DFT results

PBE gives orthorhombic CaTe4Zn3 in Amm2 a V/N of 35 A^3/atom.
MACE-MPA-0+D3(BJ) (machine-learned potential) gives tetragonal Bi2I2OS in P-4m2 a ΔH_f of -0.8 eV atom⁻¹.
r²SCAN predicts that orthorhombic lead chloride (biaxially strained by +2.25% in the (010) plane) has a maximum distance from Cl to its first-shell neighbors of 3.208 angstrom.
revPBE gives hexagonal MoS2Se2V in P-6m2 a magnetic moment per atom of 0.2 μB/atom.